Simulation summary

Q: What does r²SCAN give for CoBi8Si7O28 [#1] (remark: the magnetic order is undecided)?
A: The magnetic moment is 0.11 μ_B/atom.

Q: What does r²SCAN+rVV10 give for Mo3TiSb4O4F36 [#1]?
A: The heat of formation is -2.53 eV/atom.

Q: What does r²SCAN give for Ni2Fe3N [#213]?
A: The V/N is 10.2 Å^3/atom.

Q: What does HSE06, as a correction to r²SCAN+rVV10 give for the AlCdAsSe(11-20) surface [#160]?
A: The ionization potential from the HSE06 hybrid functional is 5.93 eV and the electron affinity (EA) from the HSE06 hybrid functional is 3.92 eV.

Q: What does r²SCAN give for Ru3Ta2Ca [#164]?
A: The heat of formation is -0.22 eV/atom.

Task: estimate the r²SCAN result for ordered Ga0.5Al0.5P [#122].
Answer: ρ_calc 3.23 g/cm³, energy relative to competing phases 3 meV per atom and cohesive energy 3.94 eV/atom

Task: estimate the r²SCAN+rVV10 result for Ta2MnAl3 [P63/mmc].
Answer: ρ_calc 9.11 g/cm³, energy relative to competing phases -28 meV per atom, cohesive energy 5.59 eV/atom and Fermi-level density of states 0.47 per eV per atom

Q: What does r²SCAN give for In3Cd2Ac3 [#63]?
A: The heat of formation is -0.56 eV/atom.

Q: What does r²SCAN+rVV10 give for InScTe2 [#166]?
A: The bulk modulus K is 37 GPa.

Q: What does r²SCAN give for W23MnN48 [#21] (remark: the magnetic order is undecided)?
A: The magnetic moment is 0.01 μ_B/atom.

Task: estimate the r²SCAN result for the Sn2Al2O7(11-2) surface [#15].
Answer: ionisation energy 7.35 eV

Q: What does r²SCAN give for Ge [Fm-3m] (no spin)?
A: The ρ_calc is 6.32 g/cm³, the cohesive energy is 3.29 eV/atom and the Fermi-level density of states is 0.43 per eV per atom.
Measurements on Ge (diamond, Fd-3m) find a density of 5.36 g/cm³ (293 K) and a cohesive energy of 3.9 eV per atom.

Q: What does evGW0 give for ordered Hf0.5Zr0.5O2 [#115]?
A: The calculated energy band gap is 6.64 eV.

Task: estimate the r²SCAN result for a dilute Zn impurity in NbZr3C4 [#166].
Answer: solution energy of Zn 2.74 eV, Zn solution enthalpy at saturation 2.75 eV and Zn solute misfit volume ΔV 11.3 Å³

Q: What does r²SCAN give for the Nb2O2F3(100) surface [#15] (slab: large)?
A: The DFT-r2SCAN adsorption energy of atomic hydrogen is 0.39 eV.

Task: estimate the r²SCAN result for TaHfC [#216].
Answer: heat of formation -0.61 eV/atom